First-principles data

At the r2SCAN on HSE06 geometries level, a pair made of a lanthanum dopant on an aluminum site and a hafnium dopant on an aluminum site in α-aluminium oxide (charge 0, spin 1/2, about C3 symmetry, nucleus: O with 2 Al at 1.83 to 1.84 Å, 1 Hf at 2.11 Å and 1 La at 2.48 Å, 2.11 Å from the atom with the most spin, mean of 3 alike) (remark: in a test radical the isotropic part was over 25% off the all-electron value) shows an isotropic ¹⁷O hyperfine coupling a of -5.73 MHz and an axial ¹⁷O hyperfine coupling b (A∥ = a + 2b) of -3.76 MHz. At the G0W0@ωB97X-D3(BJ)//ωB97X-D3(BJ) level, gaseous WH3 (name: tungsten trihydride) (remark: not checked against measurements) shows a binding energy of occupied level 1 (counted from the highest, with levels of like energy grouped) of 8.7 eV, a binding energy of occupied level 2 (counted from the highest, with levels of like energy grouped) of 8.8 eV, a binding energy of occupied level 3 (counted from the highest, with levels of like energy grouped) of 11.2 eV, a binding energy of occupied level 4 (counted from the highest, with levels of like energy grouped) of 11.6 eV, a binding energy of occupied level 5 (counted from the highest, with levels of like energy grouped) of 12.3 eV and a binding energy of occupied level 6 (counted from the highest, with levels of like energy grouped) of 12.8 eV. At the transition-state theory with Eckart tunneling on r2SCAN-D4//ωB97X-D3(BJ) level, the gas-phase abstraction Rh(EtCp)(chd) + OH → Rh(cyclo[C(CH2CH2)CHCHCHCH])(chd) + H2O (chd: 1,3-cyclohexadiene) (remark: not checked against measurements; overstated, as the saddle lies below the reactants) shows a log10 of the rate constant in cm³ molecule⁻¹ s⁻¹ (100 °C, high-pressure limit) of -9.4, a log10 of the rate constant in cm³ molecule⁻¹ s⁻¹ (200 °C, high-pressure limit) of -10.0, a log10 of the rate constant in cm³ molecule⁻¹ s⁻¹ (300 °C, high-pressure limit) of -10.5 and a log10 of the rate constant in cm³ molecule⁻¹ s⁻¹ (400 °C, high-pressure limit) of -10.9. According to r²SCAN, a substitutional nickel atom in diamond (carbon) (charge state +2) has an on-site force constant of Ni (in any direction) of 33.4 eV/Å². At the HSE06 ΔSCF on r2SCAN geometries level, an O atom (neighbours Ga at 1.90 Å (which has 4 O), Ga at 1.96 Å (4 O), In at 2.13 Å (5 O)) in a-In-Ga-O (cation ratio In:Ga = 1:1) (defect-free quenched configuration #8) (remark: not checked against measurements; a learned potential made the glass) shows a core-level O 1s binding-energy shift (relative to its element's mean in the defect-free film) of 0.22 eV. According to r2SCAN on HSE06 geometries, a pair made of a sodium dopant on a strontium site and a sodium dopant on a strontium site in tetragonal strontium titanium oxide (I4/mcm, no. 140) (charge -1, spin 1/2, about C1 symmetry, nucleus: Sr with 12 O at 2.63 to 2.92 Å, 2.92 Å from the atom with the most spin) (remark: this charge is never the stable one; some of the distortion may be the host's own; the isotropic part lacks core polarization) has an isotropic ⁸⁷Sr hyperfine coupling a of 3.77 MHz and an axial ⁸⁷Sr hyperfine coupling b (A∥ = a + 2b) of -0.10 MHz. At the r²SCAN level, a pair made of the silicon self-interstitial and a substitutional bismuth atom in diamond cubic silicon (lowest formation energy configuration for each q) shows a relaxation volume (charge +1, Fermi level at the valence band top) of 25.8 Å³, a relaxation volume (charge +1, Fermi level at the conduction band bottom) of 23.0 Å³, a slope of the formation energy with tensile biaxial strain in the (001) plane (charge +1, Fermi level at the valence band top, minimum over orientations) of -199 meV/%, a slope of the formation energy with tensile biaxial strain in the (001) plane (charge +1, Fermi level at the valence band top, maximum over orientations) of -197 meV/%, a slope of the formation energy with tensile strain under uniaxial stress along [110] (charge +1, Fermi level at the valence band top, minimum over orientations) of -124 meV/% and a slope of the formation energy with tensile strain under uniaxial stress along [110] (charge +1, Fermi level at the valence band top, maximum over orientations) of -62 meV/%. At the r2SCAN-D4/SMD//B3LYP-D4 with no outer waters and a literature proton hydration energy level, the loss of H⁺ and H2O from [Mn(C5H7O2)(H2O)4]⁺ to give [Mn(C5H7O2)(OH)(H2O)2] in water (ligand, in any protonation state: acetylacetonate) (remark: the same calculation in ωB97M-V/SMD missed its lab check; the method's mean absolute error on like measurements is 4.0 log units) shows a pKa at 25 °C of 12.0. At the r²SCAN level, V_O + F near the Al2O3/In0.5Ga0.5As(001) interface with cation termination (0.1 Å inside In0.5Ga0.5As from interface 1, the cation-terminated top In0.5Ga0.5As (001) surface capped by Al2O3) (remark: one site in one model; shallow levels aren't counted; includes a wider rearrangement of the stack) shows a stable charge across the gap of In0.5Ga0.5As of 1 e. According to r2SCAN+rVV10 with HSE06 band edges, Ti on Bi's site in BiSbTe3 (P2/m) (an ordered alloy, with the pure elements as reservoirs) (remark: an unsure finite-size correction; not checked against measurements) has a formation energy with Fermi level in mid gap of -1.16 eV and a most stable charge with Fermi level in mid gap of 1 e. According to r2SCAN+rVV10, an N atom (in NH4, which has no bond to the surface; bonded to 4 H; donating 3 H bonds to S) of reacted NH3 (turned into NH4 (with H from the slab, with no bond to the surface)) on zinc-blende ZnS(110) with one H2S per outermost Zn, two thirds intact and one third as SH + H (adsorbed at an areal density of 0.82/nm²) (remark: the surface is metastable, as it has a lower form; other products may be lower) has a shortest bond length N-H of 1.01 Å, a longest bond length N-H of 1.06 Å, a shortest hydrogen-bond length from H to its acceptor (donated to S) of 2.08 Å and a height above the adsorbate-free surface's top heavy atom of 1.0 Å. At the optB88-vdW on rev-vdW-DF2 geometries level, an ordered monolayer of the phosphonic acid C11H25O3P (R-PO(OH)2 → RPO3H* + ½ H2, R = undecyl) on clean Au(111) (grafting density 4.58 molecules/nm², 1 per simulation cell) (remark: this kind of calculation missed its lab check; such changes were mostly too negative; noisy by about 0.05 eV; without the herringbone reconstruction) shows a change in work function on coating of -1.08 eV.